tetragonal Hf₄Os₂Ir₅Si₆ [I4/mmm, No. 139]; r2SCAN; average volume per atom: 15.2 Å3/atom